1. brownmillerite-type Ca2MnFeO5: r2SCAN+U (on a learned potential's structures, which DFT didn't relax again where its forces were small, with any size correction from that potential's own relaxations) (remark: here with no correction for the supercell's size) migration energy for vacancy-mediated O diffusion along the most favorable pathway 1.34 eV
2. Ca2BiCrO6 (space group No. 36), ion: O, by: vacancy, directions: 1: r2SCAN+U (on a learned potential's structures, which DFT didn't relax again where its forces were small, with any size correction from that potential's own relaxations) (remark: here with no correction for the supercell's size) migration energy for vacancy-mediated O diffusion along the most favorable pathway 0.54 eV
3. CaCu3Sn4O12 (space group Im-3): r2SCAN+U (on a learned potential's structures, which DFT didn't relax again where its forces were small, with any size correction from that potential's own relaxations) migration energy for vacancy-mediated O diffusion along the most favorable pathway 0.82 eV
4. SrCu2O3 (space group No. 65): r2SCAN+U (on a learned potential's structures, which DFT didn't relax again where its forces were small, with any size correction from that potential's own relaxations) (remark: here with no correction for the supercell's size) migration energy for vacancy-mediated O diffusion along the most favorable pathway 0.48 eV